Calculated properties

r²SCAN predicts that Sb substituting for S (site 1 of 3) in hexagonal Ga2S3 in P61 (1 in 18) (remark: doubtful: the moment doesn't fit the electron count, so bands are partly filled on this k-mesh) has a total spin magnetic moment of the cell of 0.875 μ_B and a largest atomic spin magnetic moment of 0.241 μ_B. rVV10 gives a neutral Se monovacancy (6-fold site) in Zr$_{5}$P$_{2}$Se$_{4}$ in #12 (33 atoms/cell) a mean outward displacement of first-shell atoms from the defect site of 0.013 Å and a largest atomic shift in the host crystal of 0.082 Å. PBEsol predicts that Sc$_{4}$As$_{2}$PSe in #10 has a volume per atom of 19 Å³ per atom. r²SCAN predicts that RuCoPbO$_{6}$ in #149 has a DOS near E$_{F}$ (about ±0.2 eV) of 0.280 states/eV per atom, a DOS spin polarization near E$_{F}$ of 79.27 % and a largest atomic spin magnetic moment of 1.000 μ_B.